compound, space group, case, method, remark, result
Mo, Im3̄m, "Al_Mo–F_Mo pair (with F off-center), cell with 108 lattice sites, actual separation 2.45 Å, nominal site separation 2.73 Å, 1 bridging host atom, F 4-fold coordinated to Mo", PBEsol on rescaled r2SCAN geometries, the same calculation in r2SCAN missed its lab check on indium's pairs in Cu and Ag; may include binding to the vacancy beside F, binding energy of the complex (positive if association is favoured) 0.294 eV
"single Ag atom on defective monolayer h-BN (free-standing, single N vacancy)", -, -, rev-vdW-DF2 on r2SCAN+rVV10 geometries, the same calculation in r2SCAN+rVV10 missed its lab check, "binding strength at the deepest site, measured from the isolated atom (positive if bound) 2.14 eV; relative energy of the permeation transition state (reference: isolated atom) 1.37 eV; energy of the most strongly bound site measured from the adatom state on the pristine sheet -1.97 eV; transition-state energy for passing through the sheet, relative to an adatom on the pristine sheet 1.55 eV"
Cu, Fm-3m, "Ag-H pair (Ag on Cu's site and interstitial H), 108-site supercell, 2.05 Å apart, sharing 4 host neighbours, H beside 5 Cu", PBEsol on rescaled r2SCAN geometries, not checked against measurements, binding energy of the complex (positive if association is favoured) -0.105 eV
Bi adatom on free-standing 1H-MoS₂ monolayer with a θ = 21.8° 5-7 tilt GB featuring S-S bonds, -, -, r2SCAN+rVV10, this method missed its lab check, "binding strength at the deepest site, measured from the isolated atom (positive if bound) 0.82 eV; relative energy of the permeation transition state (reference: isolated atom) 1.82 eV; energy relative to bulk Bi at its deepest site 1.73 eV; energy relative to bulk Bi at the transition state for passing through 4.37 eV; energy of the most strongly bound site measured from the adatom state on the pristine sheet -0.50 eV; transition-state energy for passing through the sheet, relative to an adatom on the pristine sheet 2.15 eV"
one B atom on defective freestanding ML h-BN (single V_N), -, "the relaxed defect's two sides differ, and one is called the upper", r2SCAN+rVV10, barely checked against measurements, energy released on binding the free atom at its most stable site 6.96 eV; energy relative to an adatom on the pristine sheet (at its deepest site) -6.33 eV
one Pd atom on free-standing pristine monolayer 1H-NbS2, -, -, RPBE on rev-vdW-DF2 geometries, the same calculation in r2SCAN+rVV10 missed its lab check, "binding strength at the deepest site, measured from the isolated atom (positive if bound) 2.45 eV; relative energy of the permeation transition state (reference: isolated atom) 0.64 eV"
"isolated Al atom on defective free-standing ML 1T-PtSe₂ (one V_Se, upper Se sublayer)", -, -, RPBE on r2SCAN+rVV10 geometries, the same calculation in r2SCAN+rVV10 missed its lab check; may not be converged, "binding strength at the deepest site, measured from the isolated atom (positive if bound) 3.66 eV; relative energy of the permeation transition state (reference: isolated atom) -1.47 eV; energy of the most strongly bound site measured from the adatom state on the pristine sheet -2.21 eV; transition-state energy for passing through the sheet, relative to an adatom on the pristine sheet -0.03 eV"
"one Mo atom on free-standing pristine monolayer 1H-MoS₂, at 2% biaxial tension", -, -, RPBE on r2SCAN+rVV10 geometries, the same calculation in r2SCAN+rVV10 missed its lab check, "binding strength at the deepest site, measured from the isolated atom (positive if bound) 1.98 eV; relative energy of the permeation transition state (reference: isolated atom) 0.29 eV"
single Sr atom on freestanding monolayer 1H-MoS₂ with one Mo and three adjacent S atoms removed from the upper face, -, -, rev-vdW-DF2 on r2SCAN+rVV10 geometries, the same calculation in r2SCAN+rVV10 missed its lab check, "binding strength at the deepest site, measured from the isolated atom (positive if bound) 3.90 eV; relative energy of the permeation transition state (reference: isolated atom) -1.79 eV; energy of the most strongly bound site measured from the adatom state on the pristine sheet -2.71 eV; transition-state energy for passing through the sheet, relative to an adatom on the pristine sheet -0.60 eV"
Al, Fm3̄m, "substitutional-interstitial Si-H pair (Si on the Al site), 3.29 Å pair in a 108-site cell, 3 host atoms common to both first shells, H–Al coordination number 6", RPBE on rescaled r2SCAN geometries, "not checked against measurements; takes r2SCAN's k-mesh correction, which is too large for this functional", binding energy of the complex (positive if association is favoured) -0.131 eV
one W atom on free-standing monolayer h-BN with a single B vacancy whose 3 rim atoms are replaced by O, -, -, RPBE on r2SCAN+rVV10 geometries, the same calculation in r2SCAN+rVV10 missed its lab check; a lower state that displaces an atom of the sheet isn't counted, "binding strength at the deepest site, measured from the isolated atom (positive if bound) -0.18 eV; energy of the most strongly bound site measured from the adatom state on the pristine sheet 0.06 eV"
Ag (single atom) / free-standing pristine 1L 1T-ZrS₂, -, -, HSE06+rVV10 on r2SCAN+rVV10 geometries, the same calculation in r2SCAN+rVV10 missed its lab check, "binding strength at the deepest site, measured from the isolated atom (positive if bound) 1.56 eV"
Na (single atom) / free-standing pristine 1L 1T-HfS₂, -, -, rev-vdW-DF2 on r2SCAN+rVV10 geometries, the same calculation in r2SCAN+rVV10 missed its lab check, "binding strength at the deepest site, measured from the isolated atom (positive if bound) 2.26 eV"
one Ti atom on a free-standing graphene monolayer with a divacancy and 4 substitutional O at its rim, -, -, rev-vdW-DF2 on r2SCAN+rVV10 geometries, the same calculation in r2SCAN+rVV10 missed its lab check; a lower state that displaces an atom of the sheet isn't counted, "binding strength at the deepest site, measured from the isolated atom (positive if bound) 4.52 eV; energy of the most strongly bound site measured from the adatom state on the pristine sheet -2.75 eV"
one Hf atom on free-standing graphene with a divacancy whose 4 rim atoms are replaced by N, -, -, HSE06+rVV10 on r2SCAN+rVV10 geometries, the same calculation in r2SCAN+rVV10 missed its lab check, "binding strength at the deepest site, measured from the isolated atom (positive if bound) 9.36 eV; relative energy of the permeation transition state (reference: isolated atom) -7.99 eV; energy of the most strongly bound site measured from the adatom state on the pristine sheet -7.74 eV; transition-state energy for passing through the sheet, relative to an adatom on the pristine sheet -6.37 eV"
one Sn atom on free-standing graphene with a trivacancy, -, -, rev-vdW-DF2 on r2SCAN+rVV10 geometries, the same calculation in r2SCAN+rVV10 missed its lab check, "binding strength at the deepest site, measured from the isolated atom (positive if bound) 4.45 eV; relative energy of the permeation transition state (reference: isolated atom) -3.45 eV; energy of the most strongly bound site measured from the adatom state on the pristine sheet -3.98 eV; transition-state energy for passing through the sheet, relative to an adatom on the pristine sheet -2.98 eV"
Al adatom on free-standing 1H-WSe₂ monolayer with a W monovacancy, -, -, r2SCAN+rVV10, this method missed its lab check, "binding strength at the deepest site, measured from the isolated atom (positive if bound) 6.91 eV; energy relative to bulk Al at its deepest site -3.17 eV; energy of the most strongly bound site measured from the adatom state on the pristine sheet -5.95 eV"
"one Rh atom on free-standing pristine monolayer 1H-MoS2, at 4% biaxial tension", -, -, HSE06+rVV10 on r2SCAN+rVV10 geometries, the same calculation in r2SCAN+rVV10 missed its lab check, "binding strength at the deepest site, measured from the isolated atom (positive if bound) 2.85 eV; relative energy of the permeation transition state (reference: isolated atom) -1.27 eV"
"isolated Mo atom on substrate-free 1H-MoTe₂ single layer with a through-thickness Te divacancy, one Te atom missing from each face at the same lateral site", -, -, RPBE on r2SCAN+rVV10 geometries, the same calculation in r2SCAN+rVV10 missed its lab check, "binding strength at the deepest site, measured from the isolated atom (positive if bound) 4.01 eV; energy of the most strongly bound site measured from the adatom state on the pristine sheet -3.43 eV"
one Fe atom on a perfect GaSe monolayer without a substrate, -, -, rev-vdW-DF2 on r2SCAN+rVV10 geometries, the same calculation in r2SCAN+rVV10 missed its lab check, "binding strength at the deepest site, measured from the isolated atom (positive if bound) 3.15 eV; relative energy of the permeation transition state (reference: isolated atom) -0.75 eV"
Ta adatom on free-standing 1H-MoS₂ monolayer with a θ = 21.8° 5-7 tilt GB featuring Mo-Mo bonds, -, -, rev-vdW-DF2 on r2SCAN+rVV10 geometries, the same calculation in r2SCAN+rVV10 missed its lab check, "binding strength at the deepest site, measured from the isolated atom (positive if bound) 7.42 eV; relative energy of the permeation transition state (reference: isolated atom) -6.36 eV; energy of the most strongly bound site measured from the adatom state on the pristine sheet -4.25 eV; transition-state energy for passing through the sheet, relative to an adatom on the pristine sheet -3.19 eV"
single Re atom on suspended h-BN monolayer with a tetravacancy centred on one N whose 6 edge atoms are substituted by O, -, -, RPBE on r2SCAN+rVV10 geometries, the same calculation in r2SCAN+rVV10 missed its lab check; a second code binds it more weakly, "binding strength at the deepest site, measured from the isolated atom (positive if bound) -0.16 eV; relative energy of the permeation transition state (reference: isolated atom) 2.16 eV"
"isolated Cr atom on defective free-standing ML 1T-PtS₂ (one V_S, upper S sublayer)", -, -, RPBE on r2SCAN+rVV10 geometries, the same calculation in r2SCAN+rVV10 missed its lab check; a lower state that displaces an atom of the sheet isn't counted, "binding strength at the deepest site, measured from the isolated atom (positive if bound) 2.50 eV; energy of the most strongly bound site measured from the adatom state on the pristine sheet -1.16 eV"
Pb adatom on free-standing graphene with a divacancy, -, -, RPBE on r2SCAN+rVV10 geometries, the same calculation in r2SCAN+rVV10 missed its lab check, "binding strength at the deepest site, measured from the isolated atom (positive if bound) 1.74 eV; energy of the most strongly bound site measured from the adatom state on the pristine sheet -1.76 eV"
"one Rh atom on substrate-free monolayer 1H-WS₂ with a W-centred vacancy complex that includes all six S neighbours, three from each face", -, -, HSE06+rVV10 on r2SCAN+rVV10 geometries, the same calculation in r2SCAN+rVV10 missed its lab check; the empty opening is metastable, "binding strength at the deepest site, measured from the isolated atom (positive if bound) 6.41 eV; energy of the most strongly bound site measured from the adatom state on the pristine sheet -4.03 eV"
one C atom on free-standing monolayer 1H-WS2 with one S vacancy in the upper face, -, -, r2SCAN+rVV10, barely checked against measurements, energy released on binding the free atom at its most stable site 6.99 eV
"one W atom on free-standing pristine monolayer 1H-WSe₂, at 6% biaxial tension", -, -, HSE06+rVV10 on r2SCAN+rVV10 geometries, the same calculation in r2SCAN+rVV10 missed its lab check, "binding strength at the deepest site, measured from the isolated atom (positive if bound) 6.81 eV; relative energy of the permeation transition state (reference: isolated atom) -3.06 eV"
one Pt atom adsorbed on 6% biaxially tensile-strained free-standing pristine monolayer h-BN, -, -, rev-vdW-DF2 on r2SCAN+rVV10 geometries, the same calculation in r2SCAN+rVV10 missed its lab check, "binding strength at the deepest site, measured from the isolated atom (positive if bound) 2.23 eV; relative energy of the permeation transition state (reference: isolated atom) 1.42 eV"
one Pd atom adsorbed on 4% biaxially tensile-strained free-standing pristine monolayer h-BN, -, -, HSE06+rVV10 on r2SCAN+rVV10 geometries, the same calculation in r2SCAN+rVV10 missed its lab check, "binding strength at the deepest site, measured from the isolated atom (positive if bound) 1.17 eV; relative energy of the permeation transition state (reference: isolated atom) 5.05 eV"
"single Na atom on free-standing graphene with a V_C monovacancy, 2% biaxial tensile strain", -, -, rev-vdW-DF2 on r2SCAN+rVV10 geometries, the same calculation in r2SCAN+rVV10 missed its lab check, "binding strength at the deepest site, measured from the isolated atom (positive if bound) 2.00 eV"
Co single atom + V_Se(top) in free-standing 1H-WSe₂ monolayer, -, -, HSE06+rVV10 on r2SCAN+rVV10 geometries, the same calculation in r2SCAN+rVV10 missed its lab check, "binding strength at the deepest site, measured from the isolated atom (positive if bound) 3.23 eV; relative energy of the permeation transition state (reference: isolated atom) 0.02 eV; energy of the most strongly bound site measured from the adatom state on the pristine sheet -2.43 eV; transition-state energy for passing through the sheet, relative to an adatom on the pristine sheet 0.82 eV"
single Fe adatom on a free-standing pristine 1H-WSe₂ monolayer, -, -, HSE06+rVV10 on r2SCAN+rVV10 geometries, the same calculation in r2SCAN+rVV10 missed its lab check, "binding strength at the deepest site, measured from the isolated atom (positive if bound) 0.35 eV"